Simulation summary

The (110) surface of TiMoNi4 (space group C2/m) (10.1 Å film) was studied in PBEsol, where its surface energy equals 2.91 J/m2.

When Mg (P63/mmc) is measured, the mean surface energy is 0.79 J/m². Within PET-OMat-S (machine-learned potential), a hcp magnesium(0001) slab (space group P63/mmc, no. 194) (thickness t = 12.8 Å) is found to have a surface energy of 0.51 J/m2.